Computed values

* non-crystalline SiO$_2$ of normal mass density from a bond-switching simulation, reaction Si-O + NH3 → Si-NH2 + H-O of one molecule with one Si-O bond, a single typical 1.61 Å bond between the attacked Si (bound to 4 O) and the leaving O (bound to 2 Si, bond angle 146°): r²SCAN on r²SCAN+rVV10 geometries (remark: barely checked against measurements; the glass is a bond-switching model; probably about 0.2 eV too low, to judge by coupled cluster on molecules) E(TS) − E(free molecule) − E(empty glass) 2.09 eV